Calculated properties

[transition-state theory on optB88-vdW//r2SCAN+rVV10] amorphous HfO2 with 6.7 OH per nm², 1,2-ethanedithiol adsorbed, 1.19 nm² cell (remark: not checked against measurements; one patch of a glass that a learned potential made): Arrhenius activation energy of molecular desorption (250 °C) = 1.16 eV, log10 of the rate constant of molecular desorption in s⁻¹ (150 °C) = 3.5, log10 of the rate constant of molecular desorption in s⁻¹ (250 °C) = 6.1, log10 of the rate constant of molecular desorption in s⁻¹ (350 °C) = 7.9, log10 of the rate constant of molecular desorption in s⁻¹ (450 °C) = 9.2
[DLPNO-CCSD(T)/CBS//B3LYP-D4 plus ωB97M-V/SMD solvation with no outer waters] the aqueous equilibrium [VO(O2)(H2O)4]⁺ + H2O2 ⇌ [VO(H2O2)(O2)(H2O)3]⁺ + H2O, ligand, in any protonation state: peroxide (remark: not checked against measurements, and ωB97M-V/SMD's mean absolute error on binding constants is 8.1 log units): log10 of the equilibrium constant at 25 °C = -5.4
[r2SCAN meta-GGA] amorphous multicomponent oxide with In, Ga and Zn cations in a mole ratio of 5:1:3, O atom (bonded to 2 In, 1 Ga and 1 Zn; 3.43 Å from the defect) at interstitial H (charge +1; as a hydroxyl; nearest metals Zn at 2.3 Å, In at 2.6 Å, In at 2.7 Å, In at 2.7 Å and Zn at 3.0 Å) (remark: such values missed their lab check; a learned potential made the glass): quadrupole coupling C_Q of ¹⁷O = -1.79 MHz, field-gradient asymmetry η = 0.42
[LAK on r2SCAN geometries] GaAs (F-43m) with B on 6.25% of the Ga sites (1.4×10²¹ cm⁻³), periodic array of neutral dopants, at the undoped r2SCAN lattice, no spin-orbit coupling (remark: not checked against measurements): band velocity relative to the undoped band's (corrected for the array's band folding, conduction band, at the level that one electron per dopant would reach) = 0.97, spectral weight kept by the unfolded band (conduction band, at the level that one electron per dopant would reach) = 89 %, share of the band on B (conduction band, at the level that one electron per dopant would reach) = 4.5 %, share of the band on the replaced atom before doping (conduction band, at the level that one electron per dopant would reach) = 3.9 %
[r2SCAN ΔSCF on r2SCAN+rVV10 geometries] (10-10) surface of β-Si3N4 with NH2 and NH coverages of 4.5 and 4.5 nm⁻², N atom (in C6H18HfN3; bonded to 2 C and Hf; one of 3 alike) of the adsorbed product of the step N-H* + Hf(NMe2)4 → N-Hf(NMe2)3* + HNMe2, surface concentration Γ = 0.76 nm⁻² (remark: its lab check passed, but had no case like this; the product may have lower forms): core-level N 1s binding energy (from the vacuum level of the adsorbate-free surface, calibrated to one measured line) = 401.55 eV, core-level N 1s binding-energy shift (relative to the substrate's own line) = 0.20 eV, initial-state part of the N 1s shift (relative to the substrate's own line) = 0.00 eV, final-state (screening) part of the N 1s shift (relative to the substrate's own line) = 0.20 eV
[PBEsol ΔSCF on r2SCAN+rVV10 geometries] Si(111):H with a single H on every topmost Si atom, F atom (in CHF2; bonded to C; one of 2 alike) of reacted CF2 (turned into CHF2 (with H from the slab, on Si)), surface concentration Γ = 0.87 nm⁻² (remark: not checked against measurements; other products may be lower): core-level F 1s binding-energy shift (relative to F bonded to C in gaseous CF2) = -4.28 eV
[transition-state theory on rev-vdW-DF2//r2SCAN+rVV10] bare Cu(111), reaction Hf(NEtMe)4 → C12H31HfN4* + H* (by C-H scission; Hf(NEtMe)4 = tetrakis(ethylmethylamido)hafnium) at a full inhibitor layer of butanethiol (bound by BuSH → C4H9S* + ½ H2; 6.1 per nm²), less one molecule per cell,, 1.48 nm² cell, gas at 10 Pa (remark: not checked against measurements; a surface atom is drawn up, over an unknown barrier; an unconfirmed saddle; with estimated vibrations): log10 of the reverse rate constant in s⁻¹ (250 °C) = 10.0
[DD-RSH-CAM] monoclinic ZrO2 (P21/c), interstitial Fe (remark: a lower state may be missing; less sure for a partly filled d or f shell; this method missed its lab check): transition level above valence band (+4/+3) = 1.09 eV, transition level below conduction band (+4/+3) = 5.19 eV, transition level above valence band (+3/+2) = 1.97 eV, transition level below conduction band (+3/+2) = 4.32 eV, transition level above valence band (+2/+1) = 4.87 eV, transition level below conduction band (+2/+1) = 1.41 eV
[ωB97M-V//ωB97X-D3(BJ)] WCl⁻ formation by electron attachment to gas-phase WOCl with loss of a neutral oxygen atom (remark: not checked against measurements): thermochemical threshold energy at 0 K = 5.77 eV
[HSE06+rVV10 on r2SCAN+rVV10 geometries] W on free-standing pristine 1L h-BN under +6% biaxial strain (tensile) (remark: the same calculation in r2SCAN+rVV10 missed its lab check): binding energy (at its deepest site, against the free atom, positive if bound) = 0.45 eV, energy relative to the free atom (at the transition state for passing through) = 1.50 eV
[optB88-vdW//rev-vdW-DF2] AlClF2* ⟶ AlF2* + Cl* at the Al-terminated (110) facet of γ-phase TiAl (remark: the same calculation in rev-vdW-DF2 missed its lab check): activation barrier from the adsorbed reactant = 0.50 eV, energy of the transition state relative to the gas-phase reactant = -1.74 eV
[scalar-relativistic r2SCAN] an isolated pair of neutral H and Cr atoms, lowest electronic state found, spin-unrestricted: expectation value of S² (0.25 Å apart) = 8.75, expectation value of S² (0.3 Å apart) = 8.75, expectation value of S² (0.35 Å apart) = 8.75, expectation value of S² (0.4 Å apart) = 8.75, expectation value of S² (0.45 Å apart) = 8.75, expectation value of S² (0.5 Å apart) = 8.75
[RPBE on rescaled r2SCAN geometries] WC (P-6m2), free-standing 1.19 nm diameter [10-10] nanowire, 54 atoms per repeat, as W27C27 (remark: this method missed its lab check on elements' work functions): work function = 4.27 eV
[LAK ΔSCF on r2SCAN geometries] low-density amorphous InGaZnO4 (5.24 g/cm³), O atom (neighbours Ga at 1.85 Å (which has 4 O), Ga at 1.85 Å (3 O), In at 2.25 Å (6 O), In at 2.47 Å (6 O); 2.79 Å from the defect) at an O vacancy holding two H (charge 0; as two H on metals; the missing O was bonded to 2 Ga and 1 Zn; nearest metals Ga at 1.9 Å, Zn at 2.1 Å, Ga at 2.2 Å, In at 3.4 Å and Ga at 3.7 Å) (remark: not checked against measurements; a learned potential made the glass): core-level O 1s binding-energy shift (relative to its element's mean in the defect-free film) = 0.10 eV
[RPBE] diffusion of N within the plane of the Σ3 (111)/[1-10] symmetric tilt GB of FCC Rh (remark: the same calculation in r2SCAN missed its lab check): segregation energy from its most stable site in bulk Rh (negative if bound) = 0.00 eV
[rev-vdW-DF2] Mo(N(CH3)2)(NH3)* → Mo(NH3)* + N(CH3)2* on the Mo/N-terminated β-Mo2N(001) surface (remark: this method missed its lab check): activation barrier from the adsorbed reactant = 0.83 eV
[r2SCAN-D4//ωB97X-D3(BJ)] gas-phase dissociative ionization e⁻ + NHiPr → (CH3)2CNH + H⁺ + 2 e⁻, parent molecule: isopropylaminyl radical (remark: not checked against measurements): thermochemical threshold energy at 0 K = 14.72 eV
[r2SCAN ΔSCF on r2SCAN+rVV10 geometries] amorphous SiO2 with 4.1 OH per nm², Hf atom (in a molecule with no bond to the surface; bonded to 2 Cl and 10 C) of intact adsorbed HfCp2Cl2, coverage 0.69 per nm² (remark: its lab check passed, but had no case like this; one small patch, and a learned potential made the glass; the surface is metastable, as it has a lower form; its calibration, in a metal, may not carry over; less sure for a transition metal in a compound): core-level Hf 4f7/2 binding energy (from the vacuum level of the adsorbate-free surface, calibrated to one measured line) = 21.96 eV
[rev-vdW-DF2] Ir(MeCp)(cod) adsorbed on Ir(111) precovered with 1.2 (MeCp) per nm², 1.61 nm² cell, cod: 1,5-cyclooctadiene (remark: this method missed its lab check on clean surfaces; it binds differently on the clean surface): change in adsorption energy from the clean surface (positive if weaker) = 0.15 eV
[r2SCAN+rVV10] antipolar o-Hf0.5Zr0.5O2 (210) film (Pbca, freestanding, 5 cation layers thick), bare slab with cations ordered in alternating Hf and Zr planes, Miller indices for a 10.0 × 5.2 × 5.1 Å cell (remark: not checked against measurements): effective coordination number in cation layer 1 (counted from the face with the higher vacuum level) = 4.5, effective coordination number in cation layer 2 (counted from the face with the higher vacuum level) = 6.6, effective coordination number in cation layer 3 (counted from the face with the higher vacuum level) = 6.9, effective coordination number in cation layer 4 (counted from the face with the higher vacuum level) = 6.6, effective coordination number in cation layer 5 (counted from the face with the higher vacuum level) = 5.3
[ωB97M-V//ωB97X-D3(BJ)] electron attachment to an isolated PtO(OH)2 molecule with dissociation into neutral PtO(OH) and the OH⁻ anion (remark: not checked against measurements): thermochemical threshold energy at 0 K = 0.48 eV
[r2SCAN+rVV10] Ga and Y co-doped wurtzite AlN (12.5% and 12.5% of cation sites, respectively), cell and ions relaxed to zero stress, single Al36Ga6Y6N48 SQS cell: mean Bader charge of Al = 2.49 e, mean Bader charge of Y = 1.96 e, mean Bader charge of Ga = 1.63 e, mean Bader charge of N = -2.32 e
[r2SCAN+rVV10] germanium-doped Hf0.5Zr0.5O2 in the polar Pca2_1 phase, Ge on 6.25% of cation sites, Hf15Zr15Ge2O64 SQS supercell, one configuration, matched to the polar phase's (001) plane at +3% biaxial strain, own lowest-energy orientation (remark: the best-oriented polar phase is strongly distorted): mean Bader charge of Ge = 2.54 e, mean Bader charge of Hf = 2.73 e, mean Bader charge of Zr = 2.70 e, mean Bader charge of O = -1.35 e
[HSE06 (relaxed in HSE06)] oxygen vacancy (V_O) in amorphous indium gallium oxide with In:Ga = 3:1, number of atoms: 180, sample index: 4, Fermi level: CBM, reference: ½O2 (remark: a learned potential made the glass; not checked against measurements): formation energy at the most stable site (charge +2) = 1.39 eV, formation energy at the most stable site (charge 0) = 2.10 eV